r2SCAN+rVV10 run on Ba4TeSeS2 (P2/m) finished: CBM effective mass = 0.44 mₑ
r2SCAN+rVV10 run on BaSn2Te3 (P-3m1) finished: CBM effective mass = 0.27 mₑ
r2SCAN+U run on Rb3NiF7 (P4/mbm) finished: CBM effective mass = 33.00 mₑ
r²SCAN run on BaHg2(BO3)2 (P-1) finished: CBM effective mass = 0.78 mₑ
r²SCAN run on AgZnRhF6 (P-31c) finished: CBM effective mass = 6.10 mₑ
r²SCAN run on double perovskite Sr2GdSbO6 finished: CBM effective mass = 0.48 mₑ
r²SCAN run on CsKLiH3 (P21/m) finished: CBM effective mass = 1.20 mₑ
r²SCAN run on SrCuGaF6 (C2) finished: CBM effective mass = 0.64 mₑ
r2SCAN+rVV10 run on C18H14N4S3 (C2/c) finished: CBM effective mass = 11.00 mₑ
r²SCAN run on TlHg3F7 (C2/m) finished: CBM effective mass = 2.00 mₑ
r2SCAN+rVV10 run on KBeInCl4 (P21/m) finished: CBM effective mass = 2.80 mₑ
r²SCAN run on NaAgF6 (R-3) finished: CBM effective mass = 22.00 mₑ
r2SCAN+rVV10 run on NaCuNpTe3 (Cmcm) finished: CBM effective mass = 3.60 mₑ
r2SCAN+U run on Li4MnSiO6 (C2) finished: CBM effective mass = 16.00 mₑ
r²SCAN run on KCu2VSe4 (Ama2) finished: CBM effective mass = 4.00 mₑ
r²SCAN run on Li2PaS3 (C2/m) finished: CBM effective mass = 2.90 mₑ
r²SCAN run on Fr3Al2H9 (P63/mmc) finished: CBM effective mass = 0.48 mₑ
r2SCAN+rVV10 run on K2TeS4 (C2/m) finished: CBM effective mass = 1.00 mₑ
r2SCAN+rVV10 run on Cs2Pb2TeSe2 (C2/m) finished: CBM effective mass = 0.44 mₑ
r2SCAN+U run on Sr2YCo2GaO7 (Ima2) finished: CBM effective mass = 0.73 mₑ
r2SCAN+U run on NaV2O4 (C2/c) finished: CBM effective mass = 4.10 mₑ
r²SCAN run on LaErS3 (Pnma) finished: CBM effective mass = 0.48 mₑ
r2SCAN+U+rVV10 run on CoFeCl4 (P-42c) finished: CBM effective mass = 7.20 mₑ
r2SCAN+U run on Rb2TlV2F7 (I4/mmm) finished: CBM effective mass = 0.71 mₑ
r2SCAN+rVV10 run on C6H4Cl2N2O (C2/c) finished: CBM effective mass = 7.40 mₑ
r2SCAN+rVV10 run on C16H12Cu2HgI4N2S (C2/c) finished: CBM effective mass = 0.67 mₑ
r2SCAN+rVV10 run on Rb2Li4BiSb (Pmm2) finished: CBM effective mass = 0.23 mₑ
r2SCAN+rVV10 run on C4H8Br2N4 (P21/c) finished: CBM effective mass = 4.80 mₑ
r²SCAN run on KSr2NbO5 (Immm) finished: CBM effective mass = 1.70 mₑ
r²SCAN run on Ca2CuCoN2 (Pmmm) finished: CBM effective mass = 0.36 mₑ
r2SCAN+rVV10 run on RbDyGeBr6 (P312) finished: CBM effective mass = 1.40 mₑ
r2SCAN+rVV10 run on C12H10N2 (Pc) finished: CBM effective mass = 1.40 mₑ